First-principles data

Na<sub>3</sub>TaSSe<sub>3</sub> in R3m | PBEsol | C33 10.82 GPa | C44 6.37 GPa | ν (Hill average) 0.316 | polycrystalline longitudinal sound velocity 2.237 km s⁻¹ | transverse acoustic velocity v<sub>T</sub> in polycrystalline form 1.161 km s⁻¹ | elastic Debye temperature θ<sub>D</sub> 109.9 K
CoMnCr<sub>4</sub>Se<sub>8</sub> in F-43m | PBEsol (remark: not the ground state) | theoretical energy gap 0.0 eV